Crystal, Space group, System, Method, Bulk elastic modulus [GPa]
In3GaAs3Bi, Amm2, -, PBEsol, 49
SiMo, Pm-3m, -, PBE, 212
Ta3NbTi2C6, C2, -, MACE-MPA-0 (machine-learned potential), 328
TaMoC2, P4/mmm, -, PBEsol, 350
PtSi, Fm-3m, -, PBEsol, 185
Y2ScInN4, Pmmm, -, PBE, 162
MnPt2CoB2, Cm, -, PET-OMat-S (machine-learned potential), 156
NiCu7, C2/m, -, PET-OMat-S (machine-learned potential), 152
InGa3AlN5, P1, "P1 configuration, 80% heteroatomic pairs", PET-OMAD-S (machine-learned potential), 171
Pb2GeS3, P-3m1, -, SevenNet-l3i5 (machine-learned potential), 58
Ru3Co4Ni, Amm2, -, SevenNet-l3i5 (machine-learned potential), 224
SnMgSeTe, R3m, -, PET-OMAD-S (machine-learned potential), 47
MnFe4Pd5, P2/m, -, MACE-MPA-0 (machine-learned potential), 160
FePtNi6, Pmm2, -, PET-OMat-S (machine-learned potential), 190
double perovskite Sr2GaTaO6, Fm-3m, -, PBEsol, 177
CsCl-type LaCd, Pm-3m, -, PBEsol, 51